(CH3)3CN-precovered Mo(110) (2.9 (CH3)3CN per nm²) with adsorbed COOH (A = 1.75 nm²) was studied in rev-vdW-DF2, where its shortest bond from adsorbate O to surface Mo equals 2.16 Å, its shortest bond from adsorbate C to surface Mo equals 2.10 Å, its longest O-C bond length within the adsorbate equals 1.41 Å and its O-H bond length within the adsorbate equals 0.99 Å.